Simulation summary

When Ca3Ga4Si2(001) surface (#12) (16.5 Å thick film) is calculated with r²SCAN+D3(BJ)-ATM, the density of states within about 0.2 eV of the Fermi energy is 0.252 states/eV per atom.
When the (110) surface of Pd5Cu4 (I4/mmm) (11.4 Å film) is calculated with DFT (PBEsol), the surface energy per unit area is 1.8 J/m².
When LaLu2AlO6(010) surface (#31) (11.1 Å thick film) is calculated with HISS (remark: doubtful: it includes the strain energy of another functional's geometry), the surface energy per unit area is 0.9 J/m².
When a neutral indium vacancy (next to 10 In and 2 Y) in YIn7 (#225) (cell size N_atoms = 32) is calculated with DFT (PBEsol), the density of states within about 0.4 eV of the Fermi energy is 0.491 states/eV per atom.
We ran r2SCAN meta-GGA on La2C2O(010) surface (#15) (4.3 Å thick film) and found that its electron work function is 1.7 eV.
When the (101) surface of Sc3PdGa2 (P4/mmm) (12.6 Å film) is calculated with MS0 (remark: doubtful: it includes the strain energy of another functional's geometry), the surface energy per unit area is 1.6 J/m².
When CrPd2Au6(001) surface (#12) (6.1 Å thick film) is calculated with r2SCAN meta-GGA (remark: not the ground state), the density of states within about 0.2 eV of the Fermi energy is 0.483 states/eV per atom, the electron spin polarization in an energy window around E_F is 25.55 % and the maximum site-projected spin moment is 3.716 Bohr magnetons.
When a neutral interstitial oxygen atom in TiNbWN3 (#174) (cell size N_atoms = 36) is calculated with HSE06 hybrid DFT, the density of states within about 0.4 eV of the Fermi energy is 0.046 states/eV per atom.
We ran EAM (force field) on Zr2Al3(110) surface (#83) (18.7 Å thick film) and found that its surface energy per unit area is 1.3 J/m².
When the (100) surface of Cs2MgSnTe4 (I-42m) (9.0 Å film) is calculated with r2SCAN meta-GGA, the electron affinity (EA) is 3.7 eV.
When a palladium substitutional on aluminum in Ti5Al2C3 MAX phase (1/8 substitution) is calculated with DFT (PBEsol), the density of states within about 0.4 eV of the Fermi energy is 0.438 states/eV per atom.
When ordered Mg0.5Cd0.25Hg0.25Se(010) surface (#8) (10.7 Å thick film) is calculated with HSE06 hybrid DFT, the nearest-neighbor distance averaged over all atoms is 2.563 Å, the slab thickness between the outermost nuclei is 9.062 Å and the smallest interatomic separation is 2.497 Å.
We ran r2SCAN meta-GGA on a neutral W vacancy in SrW4O12 (Im-3m) (34-atom cell, from the pure elements) and found that its defect formation energy is 13.3 eV.
When a neutral gallium-on-arsenic antisite in ordered Ga0.25Al0.75P0.75As0.25 (#38) (cell size N_atoms = 32) is calculated with r2SCAN meta-GGA (remark: doubtful: the moment doesn't fit the electron count, so bands are partly filled on this k-mesh), the net μ_spin per cell is 1.332 Bohr magnetons and the maximum site-projected spin moment is 0.240 Bohr magnetons.
When NiPt7Cu (#44) is calculated with EAM (force field), the bulk modulus is 267 GPa.
When Heusler TiPd2Sn(110) surface (#225) (9.0 Å thick film) is calculated with r²SCAN+D3(BJ), the density of states within about 0.2 eV of the Fermi energy is 0.822 states/eV per atom.